Computed values

PET-OMat-S (machine-learned potential) predicts that rhombohedral Al₂C₃Ta₅ (R-3m) has a lowest optical phonon frequency at Γ (imaginary shown as negative) of 54.65 cm^-1.

DFT (r2SCAN) predicts that fluorite-type LuH2 (Fm-3m) has a lowest optical phonon frequency at Γ (imaginary shown as negative) of 998.9 cm^-1.

PET-OMAD-S (machine-learned potential) gives Li2IrGa (F-43m) a lowest optical phonon frequency at Γ (imaginary shown as negative) of 172.5 cm^-1.

DFT (PBEsol) predicts that chalcopyrite magnesium silicon nitride (I-42d) (+3% uniaxial strain along [110], other dimensions held) has a lowest optical phonon frequency at Γ (imaginary shown as negative) of 274.2 cm^-1.

bond-order (force field) predicts that zinc-blende cadmium selenide (+3% uniaxial strain along [001], other dimensions held) has a lowest optical phonon frequency at Γ (imaginary shown as negative) of 216.7 cm^-1.

MACE-MPA-0+D3(BJ) (machine-learned potential) predicts that rhombohedral Li₂O₆PTa (R3) has a lowest optical phonon frequency at Γ (imaginary shown as negative) of 138.7 cm^-1.

vdW-DF-C09 gives orthorhombic CoF₄Fe (Cmmm) (-1.6% uniaxial strain along [010]) a lowest optical phonon frequency at Γ (imaginary shown as negative) of -40.94 cm^-1.

bond-order (force field) gives tetragonal ordered Zn₀.₅Cd₀.₅Te (P-4m2) (+2.4% biaxial strain in the (001) plane) a lowest optical phonon frequency at Γ (imaginary shown as negative) of 91.06 cm^-1.

MACE-MPA-0 (machine-learned potential) gives HfNbO4 (Pc) a lowest optical phonon frequency at Γ (imaginary shown as negative) of 88.10 cm^-1.

MACE-MPA-0 (machine-learned potential) gives cubic CdLaLi₂ (Fm-3m) a lowest optical phonon frequency at Γ (imaginary shown as negative) of 70.83 cm^-1.

MACE-MPA-0 (machine-learned potential) predicts that rhombohedral AgBrCuI (R3m) has a lowest optical phonon frequency at Γ (imaginary shown as negative) of 28.76 cm^-1.

PET-OMat-S (machine-learned potential) predicts that hexagonal ordered Ta₀.₅Nb₀.₅C (P-6m2) (-0.8% biaxial strain in the (0001) plane) has a lowest optical phonon frequency at Γ (imaginary shown as negative) of 127.8 cm^-1.

SevenNet-0+D3(BJ) (machine-learned potential) gives Mg2ZrSiO6 (R3) a lowest optical phonon frequency at Γ (imaginary shown as negative) of 186.5 cm^-1.

PET-OMat-S (machine-learned potential) predicts that tetragonal Ba₂HgMnS₄ (P4/mmm) has a lowest optical phonon frequency at Γ (imaginary shown as negative) of -45.44 cm^-1.

PET-OMat-S (machine-learned potential) predicts that VBC (P-6m2) has a lowest optical phonon frequency at Γ (imaginary shown as negative) of 232.1 cm^-1.

SevenNet-0 (machine-learned potential) predicts that cubic AlFe₂Mo (Fm-3m) (remark: not the ground state) has a lowest optical phonon frequency at Γ (imaginary shown as negative) of 122.9 cm^-1.

DFT (r2SCAN) gives cubic potassium tantalum oxide (+1.6% biaxial strain in the (111) plane) a lowest optical phonon frequency at Γ (imaginary shown as negative) of -96.00 cm^-1.

SevenNet-0 (machine-learned potential) predicts that InGaN2 (P-4m2) (-3% biaxial strain in the (001) plane, other dimensions held) has a lowest optical phonon frequency at Γ (imaginary shown as negative) of 140.8 cm^-1.

SevenNet-l3i5 (machine-learned potential) gives cubic SnTi₃ (Pm-3m) (+0.75% uniaxial strain along [001]) a lowest optical phonon frequency at Γ (imaginary shown as negative) of 97.47 cm^-1.

MACE-MPA-0 (machine-learned potential) gives orthorhombic ordered Hf₀.₅Ti₀.₅NbN₂ (Pmm2) a lowest optical phonon frequency at Γ (imaginary shown as negative) of 124.8 cm^-1.

DFT (PBE) predicts that orthorhombic scandium niobate (Cmmm) (on the lattice of GaNbO4) has a lowest optical phonon frequency at Γ (imaginary shown as negative) of -71.78 cm^-1.

SevenNet-l3i5 (machine-learned potential) predicts that trigonal N₂TaTi (P3m1) has a lowest optical phonon frequency at Γ (imaginary shown as negative) of 112.7 cm^-1.

PET-OMAD-S (machine-learned potential) predicts that trigonal ordered Ga₀.₅Al₀.₅Sb (P3m1) (-1.5% biaxial strain in the (10-10) plane) has a lowest optical phonon frequency at Γ (imaginary shown as negative) of 28.88 cm^-1.

DFT (PBEsol) predicts that TaAs (I41md) (-0.8% biaxial strain in the (001) plane) has a lowest optical phonon frequency at Γ (imaginary shown as negative) of 126.2 cm^-1.

MACE-MPA-0 (machine-learned potential) predicts that Li2PbSn (P4/mmm) (+3% uniaxial strain along [110]) has a lowest optical phonon frequency at Γ (imaginary shown as negative) of -28.57 cm^-1.

PET-MAD-S 1.6 (machine-learned potential) predicts that tetragonal CrFe₂Hf (P4/mmm) (-3.6% uniaxial strain along [001], other dimensions held) has a lowest optical phonon frequency at Γ (imaginary shown as negative) of 96.10 cm^-1.

DFT (PBE) gives layered hexagonal aluminum nitride (-1.5% biaxial strain in the (10-10) plane) a lowest optical phonon frequency at Γ (imaginary shown as negative) of 294.6 cm^-1, an average high-frequency dielectric constant of 4.636 and a direction-averaged n(0) of 2.153. Measurements on unstrained AlN (P63mc) find an electronic permittivity of 4.6 and a refractive index of 2.2.

DFT (PBEsol) predicts that rhombohedral F₆HgPt (R-3m) has a lowest optical phonon frequency at Γ (imaginary shown as negative) of -60.22 cm^-1.

DFT (PBE) gives orthorhombic ordered InSe₀.₅S₀.₅ (Pmn2₁) a lowest optical phonon frequency at Γ (imaginary shown as negative) of 34.53 cm^-1, an average high-frequency dielectric constant of 9.763 and a direction-averaged n(0) of 3.125.

MACE-MPA-0 (machine-learned potential) gives tetragonal CaPb₂Ti₂ (P4/nmm) (remark: doubtful: it relaxed to a cell whose proportions differ from the given one's by over 8%) a lowest optical phonon frequency at Γ (imaginary shown as negative) of 34.82 cm^-1.

MACE-MPA-0+D3(BJ) (machine-learned potential) gives TiO2 (I41/amd) (on the lattice of HfO2) a lowest optical phonon frequency at Γ (imaginary shown as negative) of -278.6 cm^-1.

PET-OMAD-S (machine-learned potential) predicts that trigonal ordered In₀.₅Ga₀.₅BN₂ (P3m1) has a lowest optical phonon frequency at Γ (imaginary shown as negative) of 86.68 cm^-1.